First-principles data

With PBEsol, we obtain for the (010) surface of Sc4GaN5 (Immm) (4.5 Å film) a conduction band minimum below the vacuum level of 2.89 eV.
Calculations on the (11-20) surface of IrF3 (R-3c) (4.9 Å film) with PBEsol yield a conduction band minimum below the vacuum level of 6.39 eV.
With r2SCAN+D4, we obtain for the (100) facet of InAl2NP2 (Imm2, orthorhombic) (7.5 Å film) a conduction band minimum below the vacuum level of 3.77 eV.
Calculations on a sheet of LaI3 (Cmcm, orthorhombic) (3 layers) with HISS yield a conduction band minimum below the vacuum level of 3.81 eV.
With r2SCAN, we obtain for a (100) film of Na2Tl3Br5 (about 13 Å thick (on the ordered crystal's own axes), with Cs for the outermost Tl) a conduction band minimum below the vacuum level of 1.26 eV.
Calculations on the (100) surface of LiCl2 (P-1) (17.5 Å film) with SG4 yield a conduction band minimum below the vacuum level of 4.15 eV.
With HSE06, we obtain for the (010) surface of Cd2Hg2STe3 (Cm) (6.7 Å film) a conduction band minimum below the vacuum level of 3.95 eV.
With optPBE-vdW, we obtain for a sheet of ThOPo (P4/nmm, tetragonal) (2 layers) a conduction band minimum below the vacuum level of 4.51 eV.
With PBEsol, we obtain for the (010) facet of ZnSe (Pmmn, orthorhombic) (12.3 Å film) a conduction band minimum below the vacuum level of 3.96 eV. Experimentally, ZnSe (cubic, F-43m) has an electron affinity of 4.09 eV.
With optPBE-vdW, we obtain for the (001) facet of ScIrO4 (P2_1/c, monoclinic) (3.5 Å film) a conduction band minimum below the vacuum level of 5.75 eV.
Calculations on a sheet of TaMoReS6 with PBEsol yield a conduction band minimum below the vacuum level of 4.38 eV.
Calculations on the (100) facet of Rb2CdF2Cl2 (I4/mmm, tetragonal) (4.6 Å film) with HISS yield a conduction band minimum below the vacuum level of 1.68 eV.